Q: What does rVV10 give for Al1 B3 P4 in Amm2, No. 38?
A: The m_e* is 0.31 mₑ.

Q: What does GGA-PBE give for Be3 Hg1 S4 in P3m1, No. 156?
A: The m_e* is 0.35 mₑ.

Q: What does GGA-PBEsol give for Ge1 N8 Si5 in Pm, No. 6 (+1.5% uniaxial strain along [100], other dimensions held) (remark: doubtful)?
A: The m_e* is 0.45 mₑ.

Task: estimate the GGA-PBEsol result for Ge2 O6 Sn1 in C2, No. 5.
Answer: m_e* 0.38 mₑ

Task: estimate the rev-vdW-DF2 result for molybdomenite (PbSeO3) (+1% uniaxial strain along [100], other dimensions held).
Answer: m_e* 0.49 mₑ

Task: estimate the r²SCAN result for Ga1 Li1 O4 Si1 in C2/m, No. 12 (at 8 GPa).
Answer: m_e* 0.43 mₑ

Q: What does GGA-PBE give for MgGeO3 in R32?
A: The m_e* is 0.29 mₑ.

Task: estimate the GGA-PBE result for GaAl4P5 in Imm2 (+1% uniaxial strain along [010]).
Answer: m_e* 0.35 mₑ

Q: What does r²SCAN give for Li2 S4 Sc1 Y1 in C2/m, No. 12 (remark: doubtful)?
A: The m_e* is 0.55 mₑ.

Task: estimate the GGA-PBEsol result for SnGe2SiO8 in P3 (at 10 GPa).
Answer: m_e* 0.65 mₑ

Q: What does GGA-PBE give for Br3 Cl3 Rb2 Te1 in R3m, No. 160 (remark: doubtful)?
A: The m_e* is 0.53 mₑ.

Q: What does r²SCAN give for Al2 B1 Ga1 N4 in P3m1, No. 156?
A: The m_e* is 0.34 mₑ.

Q: What does GGA-PBE give for Cd1 Hg1 S2 in Pmm2, No. 25 (-3% biaxial strain in the (100) plane, other dimensions held) (remark: doubtful: the gap is so narrow that the bands may be inverted)?
A: The m_e* is 0.04 mₑ.

Task: estimate the GGA-PBE result for O4 Ti1 Zr1 in Pmn21, No. 31 (+2% biaxial strain in the (001) plane, other dimensions held).
Answer: m_e* 1.01 mₑ

Q: What does GGA-PBE give for Hf2 O8 Si1 Zr1 in Cm, No. 8 (at 5 GPa) (remark: doubtful)?
A: The m_e* is 2.99 mₑ.

Q: What does GGA-PBE give for Ge1 N4 Si2 in Pm, No. 6 (+1.5% uniaxial strain along [100], other dimensions held)?
A: The m_e* is 0.39 mₑ.